## SrTa2S6 (space group P-31m)
r2SCAN+D3(BJ) results
average electronic part of the relative permittivity: 7.905
long-wavelength refractive index n∞ averaged over polarisation directions: 2.812

## LaAgSi (space group I41md)
PET-MAD-S 1.6 (machine-learned potential) results
cell volume per atom: 24 A^3/atom

## AuAsS (space group Cm)
r2SCAN+D3(BJ) results
computed VBM–CBM gap: 0.0 eV

## magnesium zinc sulfide MgZnS2 (space group #156), at 8 GPa
PBEsol+D3(BJ) results
cell volume per atom: 18 A^3/atom

## Ni-Au-Zn compound NiAu2Zn (space group #119)
DFT (PBEsol) results
room-temperature resistivity: 6 uOhm cm

## indium gallium aluminum nitride InGaAl2N4 (space group #166)
hybrid DFT (HSE06) results
computed VBM–CBM gap: 3.4 eV

## Ag2ZnSiTe4 (space group I-4)
DFT (PBEsol) results
cell volume per atom: 29 A^3/atom

## strontium rhodium boride SrRh2B2 (space group #70)
DFT (PBEsol) results
total EPC strength λ: 0.201
300 K electron mean free path: 11.17 nm

## Nb (space group #70)
GAM results
frequency of the lowest Γ-point optical mode (negative values denote imaginary frequencies): 40.02 cm^-1

## HgGaAsS (space group #160)
HISS results
effective mass of electrons: 0.09 m_0

## Al3B4N7 (space group #160), at 10 GPa
PET-OMat-S (machine-learned potential) results
cell volume per atom: 8 A^3/atom

## TiNbGaC (space group P63mc)
DFT (PBEsol) results
elastic stiffness constant C33: 282.9 GPa
elastic stiffness constant C44: 129.6 GPa
ν_VRH: 0.233
polycrystalline longitudinal elastic wave velocity vl: 6.945 km s⁻¹
polycrystalline transverse sound velocity: 4.099 km s⁻¹
Debye temperature (elastic): 565.3 K

## gallium aluminum nitride Ga4AlN5 (space group #119), at 4 GPa
DFT (r2SCAN) results
remark: without LO-TO splitting
top zone-centre optical mode: 800 cm^-1

## Sr2AsCl (space group R-3m), +3% biaxial strain in the (0001) plane
SevenNet-l3i5 (machine-learned potential) results
cell volume per atom: 33 A^3/atom

## Mg2Zn4SeTe5 (space group P3m1)
TPSS results
computed VBM–CBM gap: 1.0 eV

## TiZnAl (space group Immm)
DFT (r2SCAN) results
room-temperature resistivity: 29 uOhm cm